{"compound": "gas-phase dissociation HfEtCl2⁺ (rearranged) → HfCl2 + C2H5⁺", "method": "ωB97M-V//ωB97X-D3(BJ)", "remark": "not checked against measurements", "ΔE_diss(0 K) [eV]": 4.08}
{"compound": "the gas-phase dissociation WCl5(C2H4)⁻ → WCl4(C2H4) + Cl⁻", "method": "ωB97M-V//ωB97X-D3(BJ)", "remark": "not checked against measurements; a ground state's spin is unsure", "ΔE_diss(0 K) [eV]": 2.60}
{"compound": "gas-phase dissociation FNO⁻ (much stretched) → NF⁻ + O", "method": "ωB97M-V//ωB97X-D3(BJ)", "remark": "not checked against measurements", "ΔE_diss(0 K) [eV]": 6.75}
{"compound": "the gas-phase dissociation MoO2ClBr⁻ → MoOClBr + O⁻", "method": "ωB97M-V//ωB97X-D3(BJ)", "remark": "not checked against measurements; unsure, as CCSD(T) disagrees", "ΔE_diss(0 K) [eV]": 7.10}
{"compound": "the gas-phase dissociation Mg(OH)(OEt)⁺ → Mg(OH)⁺ + OEt", "method": "ωB97M-V//ωB97X-D3(BJ)", "remark": "not checked against measurements; a structure keeps a stray imaginary mode", "ΔE_diss(0 K) [eV]": 2.37}
{"compound": "gas-phase dissociation CH2=C=O⁺ → CHCO + H⁺", "system": "parent molecule: ketene", "method": "ωB97M-V//ωB97X-D3(BJ)", "remark": "not checked against measurements", "ΔE_diss(0 K) [eV]": 8.42}
{"compound": "gas-phase dissociation BMeBr⁺ → BBr⁺ + CH3", "method": "ωB97M-V//ωB97X-D3(BJ)", "remark": "not checked against measurements", "ΔE_diss(0 K) [eV]": 6.01}
{"compound": "dissociation of gaseous CF3CHFCF3⁺ into CF3CHFCF2 and F⁺", "system": "parent molecule: 1,1,1,2,3,3,3-heptafluoropropane", "method": "ωB97M-V//ωB97X-D3(BJ)", "remark": "not checked against measurements", "ΔE_diss(0 K) [eV]": 10.50}
{"compound": "the gas-phase dissociation SbH2(NCO)⁺ → SbH(NCO) + H⁺", "method": "ωB97M-V//ωB97X-D3(BJ)", "remark": "not checked against measurements", "ΔE_diss(0 K) [eV]": 6.72}
{"compound": "gas-phase reaction ZrF4⁻ → ZrF3⁻ + F", "method": "ωB97M-V//ωB97X-D3(BJ)", "remark": "not checked against measurements", "ΔE_diss(0 K) [eV]": 6.25}
{"compound": "gas-phase dissociation AlH(iPr)⁺ → AlH⁺ + iPr", "method": "ωB97M-V//ωB97X-D3(BJ)", "remark": "not checked against measurements", "ΔE_diss(0 K) [eV]": 3.27}
{"compound": "reaction CoH(CO)4⁺(g) → Co(CO)4⁺(g) + H(g)", "method": "ωB97M-V//ωB97X-D3(BJ)", "remark": "not checked against measurements; far from the other functionals; the double hybrid and the other functionals disagree; a ground state's spin is unsure", "ΔE_diss(0 K) [eV]": 1.85}
{"compound": "dissociation of gaseous FeO(OH)2⁺ into Fe(OH)2 and O⁺", "method": "ωB97M-V//ωB97X-D3(BJ)", "remark": "not checked against measurements; the double hybrid and the other functionals disagree; a ground state's spin is unsure; spin-contaminated", "ΔE_diss(0 K) [eV]": 6.08}
{"compound": "bond cleavage in isolated FeH⁻ to give Fe + H⁻", "method": "ωB97M-V//ωB97X-D3(BJ)", "remark": "not checked against measurements", "ΔE_diss(0 K) [eV]": 1.99}
{"compound": "the gas-phase dissociation SiCl3(NHMe)⁻ → SiCl3⁻ + NHMe", "method": "ωB97M-V//ωB97X-D3(BJ)", "remark": "not checked against measurements", "ΔE_diss(0 K) [eV]": 1.73}
{"compound": "dissociation of gaseous SiH2Cl⁺ into SiHCl and H⁺", "method": "ωB97M-V//ωB97X-D3(BJ)", "remark": "not checked against measurements", "ΔE_diss(0 K) [eV]": 8.07}
{"compound": "OH⁻ loss from BCl2(OH)⁻ to form BCl2 in the gas phase", "method": "ωB97M-V//ωB97X-D3(BJ)", "remark": "not checked against measurements; the ion is at best metastable", "ΔE_diss(0 K) [eV]": 4.31}
{"compound": "gas-phase dissociation ScCl2(NEtMe)⁻ → ScCl(NEtMe) + Cl⁻", "method": "ωB97M-V//ωB97X-D3(BJ)", "remark": "not checked against measurements", "ΔE_diss(0 K) [eV]": 2.89}
{"compound": "the gas-phase dissociation Sb(vinyl)Cl2⁺ → Sb(vinyl)Cl + Cl⁺", "method": "ωB97M-V//ωB97X-D3(BJ)", "remark": "not checked against measurements", "ΔE_diss(0 K) [eV]": 7.05}
{"compound": "Si(SH)2⁺ + SH dissociation channel of isolated Si(SH)3⁺", "method": "ωB97M-V//ωB97X-D3(BJ)", "remark": "not checked against measurements", "ΔE_diss(0 K) [eV]": 3.94}
{"compound": "gas-phase dissociation SbHMe⁺ → SbH + CH3⁺", "method": "ωB97M-V//ωB97X-D3(BJ)", "remark": "not checked against measurements", "ΔE_diss(0 K) [eV]": 3.97}
{"compound": "the gas-phase dissociation SiH(OH)2⁻ → SiH(OH) + OH⁻", "method": "ωB97M-V//ωB97X-D3(BJ)", "remark": "not checked against measurements", "ΔE_diss(0 K) [eV]": 3.30}
{"compound": "the gas-phase dissociation TiCp(NH2)2⁺ → TiCp(NH2) + NH2⁺", "method": "ωB97M-V//ωB97X-D3(BJ)", "remark": "not checked against measurements", "ΔE_diss(0 K) [eV]": 8.60}
{"compound": "the gas-phase dissociation AlMeI2⁺ → AlI2 + CH3⁺", "method": "ωB97M-V//ωB97X-D3(BJ)", "remark": "not checked against measurements", "ΔE_diss(0 K) [eV]": 4.11}